Computed values

Crystal; Functional; Remark; Result
one Mg atom on free-standing graphene with a six-atom hole (one ring) whose 6 rim atoms each carry one F; HSE06+rVV10 on r²SCAN+rVV10 geometries; the same calculation in r2SCAN+rVV10 missed its lab check; "penetration transition-state energy vs. free atom 0.35 eV; energy relative to an adatom on the pristine sheet at the transition state for passing through 0.52 eV"
one Mo atom on free-standing graphene with a divacancy whose 4 rim atoms are alternately substituted by N and O; HSE06+rVV10 on r²SCAN+rVV10 geometries; the same calculation in r2SCAN+rVV10 missed its lab check; "penetration transition-state energy vs. free atom -2.74 eV; energy relative to an adatom on the pristine sheet at the transition state for passing through -2.48 eV"
one Nb atom on free-standing monolayer 1H-NbS2 with two S vacancies, one in each face and as close as they can be; rev-vdW-DF2; the same calculation in r2SCAN+rVV10 missed its lab check; "penetration transition-state energy vs. free atom -5.51 eV; ΔETS for passing through the sheet (ref. bulk Nb) 1.84 eV; energy relative to an adatom on the pristine sheet at the transition state for passing through 1.92 eV"
one Ru atom on free-standing monolayer 1H-MoS2 with O substituting both S atoms of one column; r²SCAN+rVV10; this method missed its lab check; "penetration transition-state energy vs. free atom 0.18 eV; ΔETS for passing through the sheet (ref. bulk Ru) 6.86 eV; energy relative to an adatom on the pristine sheet at the transition state for passing through 3.04 eV"
lone Li adatom on a suspended 1T-PtSe2 sheet, one layer thick, with a single Pt vacancy; HSE06+rVV10 on r²SCAN+rVV10 geometries; the same calculation in r2SCAN+rVV10 missed its lab check; "penetration transition-state energy vs. free atom -2.14 eV; energy relative to an adatom on the pristine sheet at the transition state for passing through -0.14 eV"
single Mn atom on free-standing monolayer 1H-MoSe2 with a V_MoSe3 vacancy complex (one Mo and three neighbouring Se, cut from the upper face); RPBE on r²SCAN+rVV10 geometries; "the same calculation in r2SCAN+rVV10 missed its lab check; the top is a crossing of two electronic states"; "penetration transition-state energy vs. free atom -3.74 eV; energy relative to an adatom on the pristine sheet at the transition state for passing through -3.57 eV"
one Ti atom on free-standing pristine monolayer 1H-WSe2, at 6% biaxial tension; r²SCAN+rVV10; "this method missed its lab check; may not be converged; the highest hop lies on one face, not in the crossing"; "penetration transition-state energy vs. free atom -1.76 eV; ΔETS for passing through the sheet (ref. bulk Ti) 3.12 eV"
one Fe atom on free-standing graphene with a single C vacancy; HSE06+rVV10 on r²SCAN+rVV10 geometries; "the same calculation in r2SCAN+rVV10 missed its lab check; an electronic state is unsure"; "penetration transition-state energy vs. free atom -2.83 eV; energy relative to an adatom on the pristine sheet at the transition state for passing through -2.70 eV"
one K atom on free-standing monolayer h-BN with a six-atom hole (one ring); r²SCAN+rVV10; "this method missed its lab check; the saddle is unconfirmed"; "penetration transition-state energy vs. free atom -3.36 eV; ΔETS for passing through the sheet (ref. bulk K) -2.44 eV; energy relative to an adatom on the pristine sheet at the transition state for passing through -3.17 eV"
one Ru atom on free-standing monolayer h-BN with a four-atom hole (one N and its three neighbours) whose 6 rim atoms each carry one H; r²SCAN+rVV10; this method missed its lab check; "penetration transition-state energy vs. free atom -0.03 eV; ΔETS for passing through the sheet (ref. bulk Ru) 6.64 eV; energy relative to an adatom on the pristine sheet at the transition state for passing through 0.85 eV"
one potassium atom on an unsupported, defect-free monolayer of 1T-PtSe2; r²SCAN+rVV10; "this method missed its lab check; may not be converged"; "penetration transition-state energy vs. free atom 2.86 eV; ΔETS for passing through the sheet (ref. bulk K) 3.79 eV"
one manganese atom on an unsupported 1T-PtS2 monolayer with two sulfur vacancies, one on each side, at the closest possible distance; RPBE on r²SCAN+rVV10 geometries; "the same calculation in r2SCAN+rVV10 missed its lab check; the empty opening is metastable"; "penetration transition-state energy vs. free atom -2.22 eV; energy relative to an adatom on the pristine sheet at the transition state for passing through 0.05 eV"
one lithium atom on an unsupported 1T-ZrS2 monolayer with two sulfur vacancies, one on each side, at the closest possible distance; RPBE on r²SCAN+rVV10 geometries; "the same calculation in r2SCAN+rVV10 missed its lab check; the empty opening is metastable"; "penetration transition-state energy vs. free atom -1.18 eV; energy relative to an adatom on the pristine sheet at the transition state for passing through 1.65 eV"
one Li atom on a substrate-free 1H-MoSe2 single layer with an isolated Se vacancy in the upper atomic plane of Se; r²SCAN+rVV10; "this method missed its lab check; the top is a crossing of two electronic states"; "penetration transition-state energy vs. free atom 1.02 eV; ΔETS for passing through the sheet (ref. bulk Li) 2.64 eV; energy relative to an adatom on the pristine sheet at the transition state for passing through 2.62 eV"
one Cs atom on free-standing pristine monolayer 1T-ZrS2; rev-vdW-DF2 on r²SCAN+rVV10 geometries; "the same calculation in r2SCAN+rVV10 missed its lab check; may not be converged"; penetration transition-state energy vs. free atom 4.22 eV
one silver atom on an unsupported, defect-free monolayer of 1T-HfS2; RPBE on r²SCAN+rVV10 geometries; "the same calculation in r2SCAN+rVV10 missed its lab check; may not be converged"; penetration transition-state energy vs. free atom 2.67 eV
one Ta atom on a substrate-free 1H-MoSe2 single layer with an isolated Se vacancy in the upper atomic plane of Se; rev-vdW-DF2 on r²SCAN+rVV10 geometries; "the same calculation in r2SCAN+rVV10 missed its lab check; the path crosses beside the opening"; "penetration transition-state energy vs. free atom -1.85 eV; energy relative to an adatom on the pristine sheet at the transition state for passing through 0.49 eV"
one Ru atom on a substrate-free 1T-PtSe2 single layer with an isolated Se vacancy in the upper atomic plane of Se; HSE06+rVV10 on r²SCAN+rVV10 geometries; "the same calculation in r2SCAN+rVV10 missed its lab check; the top is a crossing of two electronic states"; "penetration transition-state energy vs. free atom -1.90 eV; energy relative to an adatom on the pristine sheet at the transition state for passing through 0.64 eV"
one Pt atom on free-standing monolayer 1H-WSe2 with two Se vacancies, one in each face and as close as they can be; r²SCAN+rVV10; "this method missed its lab check; the saddle is unconfirmed"; "penetration transition-state energy vs. free atom -3.59 eV; ΔETS for passing through the sheet (ref. bulk Pt) 2.52 eV; energy relative to an adatom on the pristine sheet at the transition state for passing through -0.91 eV"
single Zr atom on freestanding pristine monolayer 1H-MoSe2; HSE06+rVV10 on r²SCAN+rVV10 geometries; the same calculation in r2SCAN+rVV10 missed its lab check; penetration transition-state energy vs. free atom -2.59 eV
single Au atom on free-standing graphene with a six-atom vacancy (one ring removed) whose 6 edge atoms are substituted by O; HSE06+rVV10 on r²SCAN+rVV10 geometries; "the same calculation in r2SCAN+rVV10 missed its lab check; the saddle is unconfirmed"; "penetration transition-state energy vs. free atom 0.05 eV; energy relative to an adatom on the pristine sheet at the transition state for passing through 0.36 eV"
one vanadium atom on an unsupported 1T-SnS2 monolayer with two sulfur vacancies, one on each side, at the closest possible distance; rev-vdW-DF2 on r²SCAN+rVV10 geometries; "the same calculation in r2SCAN+rVV10 missed its lab check; may not be converged"; "penetration transition-state energy vs. free atom -4.08 eV; energy relative to an adatom on the pristine sheet at the transition state for passing through 0.97 eV"
single Ti atom on freestanding pristine monolayer 1H-MoSe2; r²SCAN+rVV10; this method missed its lab check; "penetration transition-state energy vs. free atom -1.18 eV; ΔETS for passing through the sheet (ref. bulk Ti) 3.70 eV"
one Ni atom on a substrate-free 1H-WSe2 single layer with an isolated Se vacancy in the upper atomic plane of Se; RPBE on r²SCAN+rVV10 geometries; "the same calculation in r2SCAN+rVV10 missed its lab check; the path crosses beside the opening"; "penetration transition-state energy vs. free atom -0.54 eV; energy relative to an adatom on the pristine sheet at the transition state for passing through 1.47 eV"
single Mg atom on Se-deficient freestanding monolayer InSe, one Se atom removed from the top surface; HSE06+rVV10 on r²SCAN+rVV10 geometries; the same calculation in r2SCAN+rVV10 missed its lab check; "penetration transition-state energy vs. free atom -0.35 eV; energy relative to an adatom on the pristine sheet at the transition state for passing through -0.21 eV"
one chromium atom on an unsupported, defect-free monolayer of 1T-ZrS2; r²SCAN+rVV10; "this method missed its lab check; may not be converged"; "penetration transition-state energy vs. free atom 0.39 eV; ΔETS for passing through the sheet (ref. bulk Cr) 4.14 eV"
one Zr atom on suspended graphene with a H-saturated double vacancy, each of its 4 edge atoms bearing one H; HSE06+rVV10 on r²SCAN+rVV10 geometries; the same calculation in r2SCAN+rVV10 missed its lab check; "penetration transition-state energy vs. free atom -2.16 eV; energy relative to an adatom on the pristine sheet at the transition state for passing through -0.15 eV"
single Cu atom on freestanding 1H-WS2 monolayer with two adjacent S column vacancies (four S atoms missing); HSE06+rVV10 on r²SCAN+rVV10 geometries; the same calculation in r2SCAN+rVV10 missed its lab check; "penetration transition-state energy vs. free atom -1.01 eV; energy relative to an adatom on the pristine sheet at the transition state for passing through -0.05 eV"
Al adatom on freestanding pristine 1H-WSe2 monolayer, biaxially stretched by 2%; RPBE on r²SCAN+rVV10 geometries; "the same calculation in r2SCAN+rVV10 missed its lab check; the saddle is unconfirmed"; penetration transition-state energy vs. free atom 1.13 eV
one Au atom on unsupported 1H-MoS2 monolayer at 2% biaxial tensile strain with a closest pair of S vacancies split between the two faces; RPBE on r²SCAN+rVV10 geometries; "the same calculation in r2SCAN+rVV10 missed its lab check; the top is a crossing of two electronic states"; "penetration transition-state energy vs. free atom 0.33 eV; energy relative to an adatom on the pristine sheet at the transition state for passing through 0.68 eV"
one molybdenum atom on an unsupported 1T-HfSe2 monolayer with two selenium vacancies, one on each side, at the closest possible distance; rev-vdW-DF2 on r²SCAN+rVV10 geometries; "the same calculation in r2SCAN+rVV10 missed its lab check; may not be converged; includes a lasting relaxation of the sheet; the empty opening is metastable"; "penetration transition-state energy vs. free atom -3.38 eV; energy relative to an adatom on the pristine sheet at the transition state for passing through 0.51 eV"
single Cu atom on freestanding 1H-MoS2 monolayer with two adjacent S column vacancies (four S atoms missing); r²SCAN+rVV10; this method missed its lab check; "penetration transition-state energy vs. free atom -2.01 eV; ΔETS for passing through the sheet (ref. bulk Cu) 2.12 eV; energy relative to an adatom on the pristine sheet at the transition state for passing through -0.23 eV"